First-principles data

Calculations on an O atom (neighbours In at 2.06 Å (which has 5 O), In at 2.10 Å (5 O), In at 2.12 Å (5 O), Zn at 2.23 Å (5 O)) in InGaZnO$_4$ in a low-density amorphous state at 5.53 g/cm³ (no defects, quench #4, broadening = 1 eV, energy calibrated to expt. ZnO peak) with LAK with a full core hole on r²SCAN geometries (remark: not checked against measurements; a learned potential made the glass) yield a peak cross-section of the O K-edge absorption (1st of 4 peaks) of 1.03 Mb, a peak cross-section of the O K-edge absorption (2nd of 4 peaks) of 0.79 Mb, a peak cross-section of the O K-edge absorption (3rd of 4 peaks) of 0.61 Mb and a peak cross-section of the O K-edge absorption (4th of 4 peaks) of 0.47 Mb.
Calculations on an O atom (neighbours Zn at 1.94 Å (which has 4 O), In at 2.09 Å (6 O), In at 2.15 Å (6 O), Zn at 2.17 Å (5 O)) in non-crystalline In–Ga–Zn oxide with [In]:[Ga]:[Zn] = 4:2:3 (no defects, quench #2, broadening = 1 eV, energy calibrated to expt. ZnO peak) with LAK with a full core hole on r²SCAN geometries (remark: not checked against measurements; a learned potential made the glass) yield a peak cross-section of the O K-edge absorption (1st of 3 peaks) of 0.88 Mb, a peak cross-section of the O K-edge absorption (2nd of 3 peaks) of 0.82 Mb and a peak cross-section of the O K-edge absorption (3rd of 3 peaks) of 0.69 Mb.
Calculations on an O atom (neighbours Zn at 1.96 Å (which has 4 O), In at 2.02 Å (5 O), In at 2.14 Å (6 O)) in a-In-Zn-O (cation ratio In:Zn = 1:1) (no defects, quench #1, broadening = 1 eV, energy calibrated to expt. ZnO peak) with LAK with a full core hole on r²SCAN geometries (remark: not checked against measurements; a learned potential made the glass) yield a peak cross-section of the O K-edge absorption (1st of 3 peaks) of 0.97 Mb, a peak cross-section of the O K-edge absorption (2nd of 3 peaks) of 0.81 Mb and a peak cross-section of the O K-edge absorption (3rd of 3 peaks) of 0.55 Mb.
Calculations on an O atom (neighbours Ga at 1.85 Å (which has 4 O), Zn at 1.94 Å (4 O), Zn at 1.99 Å (5 O)) in non-crystalline In–Ga–Zn oxide with [In]:[Ga]:[Zn] = 5:1:6 (no defects, quench #2, broadening = 1 eV, energy calibrated to expt. ZnO peak) with LAK with a full core hole on r²SCAN geometries (remark: not checked against measurements; a learned potential made the glass) yield a peak cross-section of the O K-edge absorption (1st of 2 peaks) of 1.40 Mb and a peak cross-section of the O K-edge absorption (2nd of 2 peaks) of 0.70 Mb.
Calculations on an O atom (neighbours In at 2.06 Å (which has 5 O), In at 2.07 Å (6 O), In at 2.10 Å (6 O)) in amorphous In-Ga oxide (In:Ga = 3:1) (defect-free, quenched sample 4, 1 eV broadening, energy scale calibrated to ZnO's measured peak) with LAK with a full core hole on r²SCAN geometries (remark: not checked against measurements; a learned potential made the glass) yield a peak cross-section of the O K-edge absorption (1st of 2 peaks) of 1.00 Mb and a peak cross-section of the O K-edge absorption (2nd of 2 peaks) of 0.90 Mb.
With r²SCAN with a full core hole, we obtain for an O atom (of a hydroxyl; neighbours In at 2.16 Å (which has 5 O), In at 2.22 Å (6 O); H at 0.980 Å; 0.98 Å from the defect) at interstitial H (charge +1; as a hydroxyl; nearest metals Zn at 2.5 Å, In at 2.6 Å, In at 2.7 Å, In at 2.9 Å and In at 3.2 Å) in non-crystalline In–Ga–Zn oxide with [In]:[Ga]:[Zn] = 2:1:1 (broadening of 1 eV, energy axis shifted so the ZnO peak matches experiment) (remark: not checked against measurements; a learned potential made the glass) a peak cross-section of the O K-edge absorption (1st of 3 peaks) of 1.26 Mb, a peak cross-section of the O K-edge absorption (2nd of 3 peaks) of 0.65 Mb and a peak cross-section of the O K-edge absorption (3rd of 3 peaks) of 0.38 Mb.
With r²SCAN with half a core hole, we obtain for an O atom (neighbours Zn at 1.91 Å (which has 4 O), Zn at 1.99 Å (5 O), In at 2.13 Å (5 O), Zn at 2.35 Å (5 O)) in non-crystalline In–Ga–Zn oxide with [In]:[Ga]:[Zn] = 5:1:3 (no defects, quench #2, broadening = 1 eV, energy calibrated to expt. ZnO peak) (remark: not checked against measurements; a learned potential made the glass) a peak cross-section of the O K-edge absorption (the only peak) of 1.09 Mb.
Calculations on an O atom (neighbours Zn at 1.94 Å (which has 4 O), In at 2.05 Å (6 O), Zn at 2.07 Å (6 O), Zn at 2.14 Å (5 O)) in non-crystalline In–Ga–Zn oxide with [In]:[Ga]:[Zn] = 1:3:2 (no defects, quench #2, broadening = 1 eV, energy calibrated to expt. ZnO peak) with r²SCAN with half a core hole (remark: not checked against measurements; a learned potential made the glass) yield a peak cross-section of the O K-edge absorption (1st of 3 peaks) of 1.18 Mb, a peak cross-section of the O K-edge absorption (2nd of 3 peaks) of 0.93 Mb and a peak cross-section of the O K-edge absorption (3rd of 3 peaks) of 0.40 Mb.
With LAK with a full core hole on r²SCAN geometries, we obtain for an O atom (neighbours Ga at 1.80 Å (which has 4 O), Zn at 1.92 Å (4 O), In at 2.08 Å (5 O)) in amorphous In-Ga-Zn oxide (In:Ga:Zn = 1:1:2) (defect-free, quenched sample 2, 1 eV broadening, energy scale calibrated to ZnO's measured peak) (remark: not checked against measurements; a learned potential made the glass) a peak cross-section of the O K-edge absorption (the only peak) of 1.25 Mb.
Calculations on an O atom (neighbours Zn at 1.86 Å (which has 3 O), In at 2.17 Å (5 O), In at 2.21 Å (5 O), Zn at 2.35 Å (5 O)) in amorphous In-Ga-Zn oxide (In:Ga:Zn = 3:1:2) (defect-free, quenched sample 3, 1 eV broadening, energy scale calibrated to ZnO's measured peak) with r²SCAN with a full core hole (remark: not checked against measurements; a learned potential made the glass) yield a peak cross-section of the O K-edge absorption (1st of 3 peaks) of 1.14 Mb, a peak cross-section of the O K-edge absorption (2nd of 3 peaks) of 0.67 Mb and a peak cross-section of the O K-edge absorption (3rd of 3 peaks) of 0.72 Mb.
Calculations on an O atom (neighbours In at 2.14 Å (which has 5 O), In at 2.15 Å (6 O), In at 2.18 Å (6 O), Ga at 2.28 Å (5 O)) in non-crystalline In–Ga–Zn oxide with [In]:[Ga]:[Zn] = 2:1:2 (no defects, quench #4, broadening = 1 eV, energy calibrated to expt. ZnO peak) with r²SCAN with a full core hole (remark: not checked against measurements; a learned potential made the glass) yield a peak cross-section of the O K-edge absorption (1st of 4 peaks) of 1.04 Mb, a peak cross-section of the O K-edge absorption (2nd of 4 peaks) of 0.80 Mb, a peak cross-section of the O K-edge absorption (3rd of 4 peaks) of 0.64 Mb and a peak cross-section of the O K-edge absorption (4th of 4 peaks) of 0.33 Mb.
Calculations on an O atom (neighbours Ga at 1.86 Å (which has 4 O), Zn at 2.01 Å (4 O), In at 2.11 Å (6 O)) in amorphous In-Ga-Zn oxide (In:Ga:Zn = 2:2:1) (defect-free, quenched sample 2, 1 eV broadening, energy scale calibrated to ZnO's measured peak) with r²SCAN with a full core hole (remark: not checked against measurements; a learned potential made the glass) yield a peak cross-section of the O K-edge absorption (1st of 3 peaks) of 1.00 Mb, a peak cross-section of the O K-edge absorption (2nd of 3 peaks) of 0.90 Mb and a peak cross-section of the O K-edge absorption (3rd of 3 peaks) of 0.74 Mb.